Computed values

1. Fe2RuCo3Ni6 (Cm): WC (remark: doubtful: it includes the strain energy of another functional's geometry) ΔH_mix relative to FeCoNi2 (R3m) and RuCoNi2 (R3m) -3.589 meV/atom